{"compound": "amorphous form of InGaZnO4", "system": "In atom (bonded to 6 O at 2.05 to 2.34 Å), defect-free, melt-quenched sample 5", "method": "LAK on r²SCAN geometries", "remark": "such values missed their lab check, which had only other elements; a learned potential made the glass; the sign means little, as η is near 1", "quadrupole coupling C_Q of ¹¹⁵In [MHz]": -266}